DFT results

Formula	Symmetry	Case	Theory	Calculated bandgap [eV]
thortveitite (Sc2Si2O7)	C2/m	+3% biaxial strain in the (100) plane	mBEEF	4.64